Nb₅O₁₂ (C2, No. 5) / MACE-MPA-0 (machine-learned potential) (remark: doubtful: it relaxed to a cell whose proportions differ from the given one's by over 8%) / lowest optical phonon at the zone centre (negative if imaginary) 59.32 cm⁻¹